Simulation summary

Al-site-doped AlSb (F-43m) with 2.7×10²⁰ Si atoms per cm³ (1.56% of that sublattice), neutral dopant superlattice, r2SCAN+rVV10 cell parameters of the undoped host by DFT-r2SCAN (remark: not checked against measurements) => mean lattice strain Δa/a on cell relaxation -0.010 %, Δa/a per unit doping concentration -0.37 Å3, calculated band gap change due to dopant-induced lattice strain alone 0.000 eV